We ran PBEsol, with HSE06's band energies on chalcopyrite-type LiN2P (carriers: holes) and found that its full-matrix-element hole mobility along the axis where it is largest is 57 cm² V⁻¹ s⁻¹, its hole mobility perpendicular to the c axis in a tetragonal, trigonal or hexagonal crystal is 50 cm² V⁻¹ s⁻¹, its mobility of holes in the c direction for tetragonal, trigonal or hexagonal symmetry is 57 cm² V⁻¹ s⁻¹, its hole weighted mobility μ_w (mobility × DOS mass^(3/2)) is 300 cm² V⁻¹ s⁻¹, its momentum relaxation time τ_m for holes is 37 fs and its abs(S) at n_h = 10¹⁸ cm⁻³ (same model) is 590 μV/K.